DFT results

triclinic V3K2O8 [P-1, no. 2]; r2SCAN+U; volume: 16 Å³/atom
triclinic Ga7MnSi8O28 [P1, no. 1]; DFT-HSE06; computed band gap: 3.5 eV
α-zinc diphosphide; DD-r2SCANH with spin-orbit coupling; excess of the least direct gap over the band gap by DD-r2SCANH: 0.12 eV
rhombohedral Ti2CN [R-3m, no. 166]; DFT-r2SCAN; density: 5.16 g/cm³; energy above competing phases: 8 meV/atom; cohesive energy: 6.93 eV/atom; states at Fermi level: 0.33 per eV per atom
monoclinic gallium sesquiselenide, F at an interstitial site; DFT-r2SCAN; volume that one added F atom takes up: 1.7 Å³; change of the cell's net moment with one F atom added: 0.00 μB
Hg2As3Br [C2/c]; DFT-r2SCAN; density: 7.48 g/cm³; energy above competing phases: -26 meV/atom; cohesive energy: 2.01 eV/atom
K2Zn3SnP4 [Cm]; DFT-HSE06; computed least direct gap: 0.91 eV; computed band gap with spin-orbit coupling: 0.91 eV
Ba3Sc2O6 [I4/mmm]; DFT-r2SCAN; density: 5.39 g/cm³; energy above competing phases: -11 meV/atom; cohesive energy: 6.15 eV/atom
orthorhombic Rb3O4F [Immm, no. 71]; DFT-HSE06; computed least direct gap: 2.31 eV
orthorhombic Bi2La5Sb2 [Cmce, no. 64]; r2SCAN+rVV10; volume: 34 Å³/atom
A-lanthanum sesquioxide; DFT-r2SCAN; computed least direct gap: 4.35 eV; vs expt.: La2O3 (C-form, Ia-3): optical gap 5.6 eV (film, onset of strong absorption, UV absorption edge)
C14 Ni3Ti2Si(10-13) slab, no spin; DFT-PBEsol; surface energy: 2.5 J/m2